First-principles data

Task: estimate the r2SCAN+rVV10 result for K2TbYSe4 (P2/m).
Answer: minimum terbium–selenium bond distance d_min 2.88 Å, minimum yttrium–selenium bond distance d_min 2.88 Å and minimum potassium–selenium bond distance d_min 3.27 Å

Task: estimate the DFT-r2SCAN result for monoclinic Sn7Ag2Ca6 (C2/m).
Answer: electric field gradient Vzz at Ag -5.50 ×10²¹ V/m² and silver electric field gradient (EFG) asymmetry parameter 0.31

Task: estimate the r2SCAN+rVV10 result for orthorhombic AuAsTe (Ima2).
Answer: electric field gradient Vzz at As 14.1 ×10²¹ V/m², arsenic electric field gradient (EFG) asymmetry parameter 0.22, size of the As NMR quadrupolar coupling CQ 106 MHz, highest NQR transition frequency for As 53.6 MHz, electric field gradient Vzz at Te 28.1 ×10²¹ V/m² and tellurium electric field gradient (EFG) asymmetry parameter 0.20

Q: What does r2SCAN+rVV10 shifted to the HSE06 gap give for monoclinic InBi2S4Cl (C2/m)?
A: The refractive index at 589 nm nearly parallel to a* is 3.23, the principal refractive index at 589 nm (axis inclined 6° to c) is 3.36 and the refractive index for 589 nm light polarised parallel to the b-axis is 3.40.